DD-RSH-CAM gives NaRbTeCl₆ (P312) a calculated band gap of 5.48 eV.